Formula, Case, Functional, Remark, Result
the aqueous cleavage of the Si-N bond of Si(NH2)2F-NH2 (a cluster model of silicon nitride) by acid hydrolysis with H3O⁺, "3 further explicit waters, etchant at 1 mol/L, associative path", ωB97M-V/SMD//B3LYP-D4, this method missed its lab check, electronic energy of TS3 (2 H transfers) relative to the separated reactants -97.5 kJ mol⁻¹; E(adduct INT4) − E(separated reactants) -173.4 kJ mol⁻¹; relative electronic energy of adduct IM5 (separated reactants as zero) -146.7 kJ mol⁻¹; electronic energy of the fifth transition state relative to the separated reactants (3 H transfers) -126.9 kJ/mol; electronic energy of the sixth intermediate relative to the separated reactants (adduct) -222.2 kJ/mol; electronic energy of the sixth transition state relative to the separated reactants (Si-N breaks) -175.2 kJ/mol
Ge–H bond oxidation in GeF3-H by aqueous H2O2, multistep oxidation in 1 M etchant with 3 extra explicit solvent waters, ωB97M-V/SMD//B3LYP-D4, "this method missed its lab check; probably too high, as this functional overestimates saddles with a long O-O bond", "electronic energy of the third transition state relative to the separated reactants (H-O forms, Ge-H breaks and O-O breaks) 49.2 kJ/mol"
the aqueous cleavage of the Si-N bond of Si(NHSiH3)2F-NHSiH3 (a cluster model of silicon nitride) by NH2OH (by its O), "3 further explicit waters, etchant at 1 mol/L, associative path", ωB97M-V/SMD//B3LYP-D4, this method missed its lab check, electronic energy of the third saddle point (Si-N breaking) relative to the separated-reactant limit -22.8 kJ mol⁻¹; electronic energy change from the isolated reactants to the product complex -68.9 kJ mol⁻¹